amorphous In-Ga-Zn oxide (In:Ga:Zn = 4:1:1), 12 Zn atoms, defect-free, quenched sample 7 by DFT (r2SCAN) (remark: such values missed their lab check; a learned potential made the glass) → mean absolute ⁶⁷Zn quadrupolar coupling constant C_Q over all sites 21.9 MHz, mean absolute ⁶⁷Zn quadrupolar coupling constant C_Q over the 8 sites coordinated by 4 O atoms 21.4 MHz, mean absolute ⁶⁷Zn quadrupolar coupling constant C_Q over the 3 sites coordinated by 5 O atoms 15.2 MHz
amorphous oxide with a metal composition of In:Ga:Zn = 1:3:6, 42 Zn atoms, pristine, quenched model 7 by HSE06 on r²SCAN geometries (remark: such values missed their lab check; a learned potential made the glass) → mean absolute ⁶⁷Zn quadrupolar coupling constant C_Q over all sites 21.6 MHz, mean absolute ⁶⁷Zn quadrupolar coupling constant C_Q over the 38 sites coordinated by 4 O atoms 21.0 MHz, mean absolute ⁶⁷Zn quadrupolar coupling constant C_Q over the 3 sites coordinated by 5 O atoms 16.3 MHz
a-In-Zn-O (cation ratio In:Zn = 1:2), 48 Zn atoms, pristine, quenched model 7 by DFT (r2SCAN) (remark: such values missed their lab check; a learned potential made the glass) → mean absolute ⁶⁷Zn quadrupolar coupling constant C_Q over all sites 21.2 MHz, mean absolute ⁶⁷Zn quadrupolar coupling constant C_Q over the 36 sites coordinated by 4 O atoms 20.5 MHz, mean absolute ⁶⁷Zn quadrupolar coupling constant C_Q over the 10 sites coordinated by 5 O atoms 17.2 MHz
amorphous In-Zn oxide (In:Zn = 1:1), 36 Zn atoms, defect-free, quenched sample 5 by DFT (r2SCAN) (remark: such values missed their lab check; a learned potential made the glass) → mean absolute ⁶⁷Zn quadrupolar coupling constant C_Q over all sites 22.1 MHz, mean absolute ⁶⁷Zn quadrupolar coupling constant C_Q over the 29 sites coordinated by 4 O atoms 22.0 MHz, mean absolute ⁶⁷Zn quadrupolar coupling constant C_Q over the 6 sites coordinated by 5 O atoms 17.6 MHz
a-Ga-Zn-O (cation ratio Ga:Zn = 5:1), 12 Zn atoms, pristine, quenched model 6 by HSE06 on r²SCAN geometries (remark: such values missed their lab check; a learned potential made the glass) → mean absolute ⁶⁷Zn quadrupolar coupling constant C_Q over all sites 20.1 MHz, mean absolute ⁶⁷Zn quadrupolar coupling constant C_Q over the 6 sites coordinated by 4 O atoms 17.6 MHz, mean absolute ⁶⁷Zn quadrupolar coupling constant C_Q over the 4 sites coordinated by 5 O atoms 21.7 MHz
amorphous oxide with a metal composition of In:Ga:Zn = 2:3:1, 12 Zn atoms, pristine, quenched model 7 by DFT (r2SCAN) (remark: such values missed their lab check; a learned potential made the glass) → mean absolute ⁶⁷Zn quadrupolar coupling constant C_Q over all sites 19.2 MHz, mean absolute ⁶⁷Zn quadrupolar coupling constant C_Q over the 7 sites coordinated by 4 O atoms 18.1 MHz, mean absolute ⁶⁷Zn quadrupolar coupling constant C_Q over the 5 sites coordinated by 5 O atoms 20.8 MHz